Calculations on dicobalt hexacarbonyl tert-butylacetylene adsorbed on a full inhibitor layer of (dimethylamino)trimethylsilane (bound by SiMe3(NMe2) + H* → SiC3H9* + C2H7N; 2.8 per nm²), less one molecule per cell, on amorphous SiO2 with 4.1 OH per 100 Å² of surface (1.45 nm² cell, gas at 10 Pa) with transition-state theory on rev-vdW-DF2//r2SCAN+rVV10 (remark: not checked against measurements; one patch of a glass that a learned potential made; the slab has a lower form; with estimated vibrations) yield a base-10 logarithm of the equilibrium fractional coverage of the intact adsorbate at 250 °C, without reactions of -8.3.
With transition-state theory on rev-vdW-DF2//r2SCAN+rVV10, we obtain for tetrakis(dimethylamido)hafnium adsorbed on a full inhibitor layer of pinacolborane (bound by HBpin + H* → BC6H12O2* + H2; 3.3 per nm²) on amorphous HfO2 with 6.7 OH per 100 Å² of surface (1.19 nm² cell, gas at 10 Pa) (remark: not checked against measurements; one patch of a glass that a learned potential made; with estimated vibrations) a base-10 logarithm of the equilibrium fractional coverage of the intact adsorbate at 250 °C, without reactions of -10.3.